Q: What does rev-vdW-DF2 give for TiNb3 (space group Fm-3m, no. 225)?
A: The density of states within about 0.2 eV of the Fermi level is 1.799 states/eV per atom and the mean Fermi velocity is 4.052 10⁵ m/s.

Task: estimate the PET-MAD-S 1.6 (machine-learned potential) result for a (010)-oriented surface of Cu2HgGeS3Te (space group Cm, no. 8) (thickness t = 11.9 Å).
Answer: surface energy 0.41 J/m2

Task: estimate the GGA-PBEsol result for the (0001) surface of LaBiO3 (space group R-3) (9.9 Å film).
Answer: ionization energy 2.19 eV

Q: What does r²SCAN give for the (10-11) surface of Ta6V7 (space group R-3m) (4.3 Å film)?
A: The work function is 4.13 eV.

Task: estimate the r²SCAN result for substitutional tin on the gallium site in Sc4RuCu2Ga (space group R-3m, no. 166) (1 out of 4).
Answer: lattice constant a 4.616 Å, lattice constant c 22.74 Å, mean distance from the doped site to its 14 nearest neighbours 3.084 Å and change in volume per atom 1.418 %

Q: What does DFT-LDA give for substitutional bismuth on the selenium site (site 2 of 3) in Rb2Sb2SSe3 (space group P1, no. 1) (1 out of 12)?
A: The net spin moment of the cell is 1 μB and the largest spin moment on one atom is 0.641 μB.

Task: estimate the HSE result for a (111)-oriented surface of Zr2Ir6B (space group Fm-3m, no. 225) (thickness t = 9.3 Å) (remark: doubtful: it includes the strain energy of another functional's geometry).
Answer: surface energy 2.66 J/m2

Task: estimate the GGA-PBEsol result for substitutional copper on the molybdenum site (site 1 of 2) in β-magnesium molybdate (1 out of 4).
Answer: onset of strong absorption (10 per μm) 1.480 eV, reflectance at 589 nm 15.81 %, refractive index at 589 nm 2.206, extinction coefficient at 589 nm 0.450, refractive index at 193 nm 1.977 and extinction coefficient at 193 nm 0.840

Q: What does r²SCAN give for a (10-10)-oriented surface of Sr2Ni3 (space group P-3m1, no. 164) (thickness t = 14.0 Å)?
A: The computed band gap is 0.00 eV.

Task: estimate the GGA-PBEsol result for substitutional lead on the niobium site in NbCrN (space group P4/nmm, no. 129) (1 out of 8).
Answer: substitution energy 6.69 eV

Task: estimate the MACE-MPA-0 (machine-learned potential) result for a neutral platinum vacancy defect (5-fold site) in La2Pt3SnSi4 (space group P-4m2, no. 115) (30-atom supercell, referenced to the pure elements).
Answer: formation energy 1.39 eV

Q: What does r²SCAN give for substitutional sulfur on the phosphorus site (site 1 of 2) in hexagonal zirconium monophosphide (space group P63/mmc, no. 194) (1 out of 16)?
A: The substitution energy is -0.24 eV.

Task: estimate the r²SCAN result for Sr2YAgSe4 (space group P2/m, no. 10).
Answer: formation energy -1.84 eV/atom

Task: estimate the r²SCAN+D3(BJ) result for substitutional magnesium on the niobium site in 1T-niobium disulfide (25% Mg-doped).
Answer: lattice constant a 3.473 Å, lattice constant c 5.733 Å, mean distance from the doped site to its 6 nearest neighbours 2.521 Å and change in volume per atom 3.653 %

Q: What does GGA-PBEsol give for substitutional silver on the lead site in a sheet of PbFAt (1 out of 8)?
A: The substitution energy is 2.00 eV.

Task: estimate the r²SCAN result for substitutional zinc on the copper site (next to 3 Ag and 9 Cu) in Ag3Cu2 (space group R-3m, no. 166) (1 out of 16).
Answer: density of states within about 0.4 eV of the Fermi level 0.285 states/eV per atom